{"compound": "rhombohedral nickel carbide (10-14)/tetragonal AlGaAs2(112) [zincblende (110)] stack", "method": "r2SCAN+rVV10", "shortest interfacial contact distance [Å]": 2.26, "potential step due to the interface dipole [eV]": -0.274}
{"compound": "cubic BaNbO3(110)/rhombohedral barium hexafluorostannate (01-12) stack", "method": "r2SCAN+rVV10", "shortest interfacial contact distance [Å]": 2.09, "potential step due to the interface dipole [eV]": -0.909}
{"compound": "Fm-3m Ag(111) on R-3c Ga2O3(0001)", "method": "r2SCAN+rVV10", "shortest interfacial contact distance [Å]": 2.59, "potential step due to the interface dipole [eV]": -0.544}
{"compound": "hexagonal LaZn5(10-10)/cubic cadmium fluoride (111) stack", "method": "r2SCAN+rVV10", "shortest interfacial contact distance [Å]": 2.13, "potential step due to the interface dipole [eV]": -1.59}
{"compound": "Fm-3m Ir(100) on Cmcm YGe3(010), fit 2", "method": "r2SCAN+rVV10", "shortest interfacial contact distance [Å]": 2.53, "interfacial contact potential [eV]": 0.611}
{"compound": "cubic BaNbO3(110)/rhombohedral aluminum fluoride (11-20) stack", "method": "r2SCAN+rVV10", "shortest interfacial contact distance [Å]": 1.73, "potential step due to the interface dipole [eV]": -2.47}
{"compound": "hexagonal titanium(0001)/hexagonal aluminum nitride (10-10) stack", "method": "r2SCAN+rVV10", "shortest interfacial contact distance [Å]": 1.98, "potential step due to the interface dipole [eV]": 0.910}
{"compound": "hexagonal titanium(10-10)/tetragonal magnesium antimonate (101) stack", "method": "r2SCAN+rVV10", "shortest interfacial contact distance [Å]": 1.86, "potential step due to the interface dipole [eV]": -1.11}
{"compound": "trigonal platinum diselenide (0001)/cubic lithium selenide (111) stack", "method": "r2SCAN+rVV10", "shortest interfacial contact distance [Å]": 2.70, "potential step due to the interface dipole [eV]": 0.519}
{"compound": "Fm-3m LaBi(100) on R-3m CdCl2(0001)", "method": "r2SCAN+rVV10", "shortest interfacial contact distance [Å]": 3.35, "potential step due to the interface dipole [eV]": -0.208}
{"compound": "cubic Co2MnSn(100)/cubic barium zirconate (100) stack", "method": "r2SCAN+rVV10", "shortest interfacial contact distance [Å]": 1.93, "potential step due to the interface dipole [eV]": 1.03}
{"compound": "Fm-3m LaMg3(100) on Pm-3m ScF3(100)", "method": "r2SCAN+rVV10", "shortest interfacial contact distance [Å]": 2.02, "potential step due to the interface dipole [eV]": -0.988}
{"compound": "monoclinic niobium diarsenide (10-1)/monoclinic yttrium orthosilicate (20-1) stack", "method": "r2SCAN+rVV10", "shortest interfacial contact distance [Å]": 2.29, "potential step due to the interface dipole [eV]": 0.654}
{"compound": "rhombohedral lanthanum aluminate (01-12)/cubic thulium nitride (100) stack", "method": "r2SCAN+rVV10", "shortest interfacial contact distance [Å]": 2.19}
{"compound": "rhombohedral cesium oxide (0001)/cubic carbon(110) stack", "method": "r2SCAN+rVV10", "shortest interfacial contact distance [Å]": 3.39}
{"compound": "hexagonal titanium(0001)/orthorhombic Cu2MgSiSe4(010) stack", "method": "r2SCAN+rVV10", "shortest interfacial contact distance [Å]": 2.47, "potential step due to the interface dipole [eV]": -0.0217}